According to DFT-LDA, Hg1 Pb2 Sn2 Te5 (P4mm, no. 99) (under biaxial strain of +2% in the (001) plane) (remark: doubtful: the k-mesh, or the interpolation on it, may be too coarse) has a density of states within about 0.2 eV of the Fermi energy of 0.369 states/eV per atom. At the PBE+D3 level, MgZn3O4 (Pm) (+3% shear strain between [100] and [001]) shows an electron band mass of 0.21 m₀. According to GFN1-xTB (tight binding), Sn3Si2 (Cm) (-1% biaxial strain in the (001) plane) has a cell volume per atom of 28.1 Å³ per atom. At the DFT (PBEsol) level, Hf2 Nb1 Si4 Ti1 (Pmmm, no. 47) shows a distance from titanium to the furthest atom in its first coordination sphere of 2.579 Å. At the DFT (PBEsol) level, O6 Pb2 Sb1 V1 (Amm2, no. 38) (uniaxial strain ε = +1% along [010]) shows a cell volume per atom of 13.0 Å³ per atom. According to HSE06@PBE, Na3 Nb1 O8 (I-42m, no. 121) has a computed electronic band gap of 5.08 eV. According to vdW-DF2, a 2D form of ordered PtSe1.5Te0.5 (remark: doubtful: the gap is so narrow that the bands may be crossed or inverted) has a computed Eg (direct) of 0.721 eV. At the DFT (PBE) level, SiSn (P3m1) shows an E_f of 0.22 eV/atom. At the MACE-MPA-0 (machine-learned potential) level, a 2D form of Mo1 Re1 S4 (+3% equibiaxial in-plane strain) shows an energy difference ΔE with respect to the unstrained lattice of 32.35 meV per atom and a mean normal membrane stress (tension positive) of 5.354 N/m. At the MACE-MPA-0 (machine-learned potential) level, Si1 Ti1 (Cmmm, no. 65) (uniaxial strain ε = +1% along [010]) shows an energy difference ΔE with respect to the unstrained lattice of 0.199 meV per atom and an applied uniaxial stress (σ > 0 for tension) of 0.457 GPa. At the r2SCAN+D3(BJ) level, O6 Sn5 Zn1 (Pmm2, no. 25) (uniaxial strain ε = +1% along [010]) shows a computed Eg (direct) of 1.623 eV. At the DFT (PBE) level, TaNbN2 (P-6m2) shows a density of states within about 0.2 eV of the Fermi energy of 0.069 states/eV per atom, a Voigt–Reuss–Hill shear modulus of 232.3 GPa, a Young's modulus (Voigt–Reuss–Hill average) of 563.6 GPa, a C11 of 610.5 GPa, a C12 of 200.7 GPa and a C13 of 133.4 GPa. According to DFT (PBEsol), Sr2SbNbTe6 (P-3m1) has a cell volume per atom of 33.9 Å³ per atom. According to DFT-LDA, Cr5 Te8 (C2/m, no. 12) (under biaxial strain of -1% in the (001) plane) has a distance from chromium to the furthest atom in its first coordination sphere of 2.721 Å and an out-of-plane strain normal to (001) of 0.746 %. According to MACE-MPA-0 (machine-learned potential), Hf3 O8 (Cmmm, no. 65) has an E_f of -2.65 eV/atom. According to DFT (PBEsol), Al1 N4 Sc1 Y2 (P4mm, no. 99) (remark: doubtful: the gap is so narrow that the bands may be crossed or inverted) has a computed Eg (direct) of 0.117 eV. At the PET-OMat-S (machine-learned potential) level, Al1 As1 Ga1 Sb1 (R3m, no. 160) (under biaxial strain of -1% in the (0001) plane) shows a cell volume per atom of 26.7 Å³ per atom. At the DFT (PBE) level, Cd1 Cu3 S3 Se1 (Amm2, no. 38) shows a lowest optical-branch frequency at the BZ center (negative for an imaginary mode) of 40.28 cm^-1. According to MACE-MPA-0 (machine-learned potential), Fe2 Mn1 Ni9 (P4/mmm, no. 123) (under biaxial strain of +0.75% in the (001) plane) has an energy difference ΔE with respect to the unstrained lattice of 1.071 meV per atom and a mean biaxial stress (tension positive) of 1.988 GPa. At the DFT (PBEsol) level, Ag1 Mo1 (Cmmm, no. 65) (under biaxial strain of -1.6% in the (001) plane) shows a cell volume per atom of 15.4 Å³ per atom. According to DFT (PBEsol), AlB2-type VB2 (P6/mmm, no. 191) has a lattice parameter along the a axis of 2.983 Å, a c of 2.989 Å, a crystallographic density Dx of 5.232 g/cc and a mean nearest-neighbour distance of 1.908 Å. In experiments on it, a = 2.998 Å and the density is 5.05 g/cm³. At the r2SCAN meta-GGA level, marcasite RuP2 (uniaxial strain ε = +2% along [100]) shows a distance from ruthenium to the furthest atom in its first coordination sphere of 2.386 Å and an average transverse strain of -0.547 %. According to r2SCAN meta-GGA, NiI3O9 (P3) has a net spin moment of 0.07 Bohr magnetons per atom. At the DFT (PBEsol) level, Al1 Fe1 Pt1 Rh1 (Pmmm, no. 47) (uniaxial strain ε = +3% along [010]) shows a lattice parameter along the a axis of 3.328 Å, a length of lattice vector b of 4.115 Å, a c of 3.979 Å, a crystallographic density Dx of 11.61 g/cc, a mean nearest-neighbour distance of 2.594 Å and a shortest Pt–neighbor distance in the first coordination shell of 2.594 Å.